DFT results

Calculations on an In atom (with a share of the trapped electrons; neighbours O at 2.16, 2.19, 2.24, 2.28 and 2.30 Å; nearest metal In at 3.06 Å; 2.09 Å from the defect) at an O vacancy with one H 2.8 Å away (charge -1; as H on metal; the missing O was bonded to 4 In; the metals nearest to the vacant site are In at 1.8 Å, In at 2.1 Å, In at 2.1 Å, In at 2.6 Å and In at 3.7 Å) in am-In₂O₃ with LAK ΔSCF on r²SCAN geometries (remark: not checked against measurements; a learned potential made the glass; it may ionize in a larger cell; metals trap two of the electrons, and in HSE06 such forms are almost never as stable as charge +1; without the cell's charged background, about 0.2 eV higher per unit of positive charge) yield a core-level In 3d binding-energy shift (relative to its element's mean in the defect-free film) of 0.11 eV.